Calculated properties

According to DD-r2SCAN, an Ir_Hf center in monoclinic hafnium oxide [P21/c] (net spin 1 μB at charge 0 and 0 μB at charge -1) (remark: such barriers missed their lab check, and real ones can be far lower) has an Eb,n (classical, CC diagram, q = 0 before capture) of 1.93 eV and a Marcus-theory energy barrier to electron capture, initial charge 0 of 2.00 eV.
At the r2SCAN level, Ge on N's site in wurtzite GaN [P63mc] (net spin 2 μB at charge +3 and 3 μB at charge +2) (remark: one charge is never the lowest (negative U); the same atoms are lower as another defect; the spin is unsure; a lower electronic state was found; one vibration describes it poorly; one charge would lose its carrier to a band; from an extrapolated curve; such barriers missed their lab check, and real ones can be far lower) shows an Eb,n (classical, CC diagram, q = +3 before capture) of 0.12 eV.
According to HSE06, a Ga_Hf center in ordered Hf0.5Zr0.5O2 [Pc] (net spin 2 μB at charge +1 and 1 μB at charge 0, in a metastable form at charge +1) (remark: the same atoms are lower as another defect; the host also self-traps holes; from an extrapolated curve; such barriers missed their lab check, and real ones can be far lower) has a classical h⁺ capture barrier (CCD curve crossing, q_initial = 0) of 0.08 eV and a Marcus hole-capture barrier, q = 0 of 0.09 eV.
At the r2SCAN level, Si_i-Sn_Si in silicon (Si) (net spin 0 μB at charge +2 and 1 μB at charge +1) (remark: one charge is never the lowest (negative U); from an extrapolated curve; such barriers missed their lab check, and real ones can be far lower) shows an Eb,n (classical, CC diagram, q = +2 before capture) of 0.04 eV, a Marcus-theory energy barrier to electron capture, initial charge +2 of 0.01 eV and a Marcus hole-capture barrier, q = +1 of 0.06 eV.
At the DD-r2SCAN level, a B_i center in 4H-silicon carbide [P63mc] (net spin 1 μB at charge +2 and 0 μB at charge +1) (remark: such barriers missed their lab check, and real ones can be far lower) shows a classical h⁺ capture barrier (CCD curve crossing, q_initial = +1) of 0.44 eV and a Marcus hole-capture barrier, q = +1 of 0.50 eV.
At the HISS level, a S_O center in cubic indium oxide (net spin 1 μB at charge +1 and 0 μB at charge 0) (remark: one charge is never the lowest (negative U); the host also self-traps holes; from an extrapolated curve; such barriers missed their lab check, and real ones can be far lower) shows a classical h⁺ capture barrier (CCD curve crossing, q_initial = 0) of 0.06 eV.
According to DD-r2SCAN, a Li_Ga center in monoclinic gallium oxide (on the Ga site with 6 O neighbours at a mean 2.00 Å, net spin 1 μB at charge -1 and 0 μB at charge -2, in a metastable form at charge -1) (remark: the carrier changes its orbital on the way; such barriers missed their lab check, and real ones can be far lower) has an Eb,n (classical, CC diagram, q = -1 before capture) of 0.70 eV and a Marcus-theory energy barrier to electron capture, initial charge -1 of 0.94 eV.
At the r2SCAN level, a N_i center in beta-silicon nitride (net spin 1 μB at charge -2 and 0 μB at charge -3, in a metastable form at charge -3) (remark: one charge is never the lowest (negative U); the carrier changes its orbital on the way; one vibration describes it poorly; such barriers missed their lab check, and real ones can be far lower) shows an Eb,n (classical, CC diagram, q = -2 before capture) of 0.06 eV, a Marcus-theory energy barrier to electron capture, initial charge -2 of 0.05 eV and a Marcus hole-capture barrier, q = -3 of 0.11 eV.
According to r2SCAN, a S_O center in monoclinic zirconia (on the O site with 3 Zr neighbours at a mean 2.09 Å, net spin 1 μB at charge +1 and 0 μB at charge 0) (remark: it has rearranged away from the named sites; one charge is never the lowest (negative U); such barriers missed their lab check, and real ones can be far lower) has an Eb,n (classical, CC diagram, q = +1 before capture) of 0.74 eV and a Marcus-theory energy barrier to electron capture, initial charge +1 of 1.19 eV.
According to HISS, an Ag_Ga center in IGZO (InGaZnO4) [P2/m] (with its cations ordered, net spin 0 μB at charge 0 and 1 μB at charge -1) (remark: such barriers missed their lab check, and real ones can be far lower) has an Eb,n (classical, CC diagram, q = 0 before capture) of 0.27 eV, a Marcus-theory energy barrier to electron capture, initial charge 0 of 0.33 eV, a classical h⁺ capture barrier (CCD curve crossing, q_initial = -1) of 0.17 eV and a Marcus hole-capture barrier, q = -1 of 0.12 eV.
At the r2SCAN level, an Ir_i center in quartz (silica) [P3221] (net spin 0 μB at charge -1 and 1 μB at charge -2, in a metastable form at charge -2) (remark: one vibration describes it poorly; one charge would lose its carrier to a band; such barriers missed their lab check, and real ones can be far lower) shows an Eb,n (classical, CC diagram, q = -1 before capture) of 0.87 eV.
At the r2SCAN level, interstitial Co in α-Al2O3 [R-3c] (net spin 0 μB at charge -1 and 1 μB at charge -2) (remark: a lower electronic state was found; one vibration describes it poorly; one charge would lose its carrier to a band; from an extrapolated curve; such barriers missed their lab check, and real ones can be far lower) shows an Eb,n (classical, CC diagram, q = -1 before capture) of 1.07 eV, a Marcus-theory energy barrier to electron capture, initial charge -1 of 0.74 eV and a Marcus hole-capture barrier, q = -2 of 1.75 eV.